Computed values

According to r2SCAN+rVV10, a top Hf atom (originally bonded to 5 F and 1 O) carrying 4 OCH3 (the surface has 4 F fewer) on a-HfO2 with 6.7 F/nm² (A = 1.19 nm² per surface cell) (remark: one patch of a glass that a learned potential made; the surface is metastable, as it has a lower form) has a Bader charge of the Hf atom of 2.73 e, a total Bader charge on the ligands of -2.69 e, an outward relaxation of the Hf atom of 0.31 Å, a minimum bond length of the Hf atom to the surface of 1.96 Å and a number of unbroken bonds between the Hf atom and the surface of 2.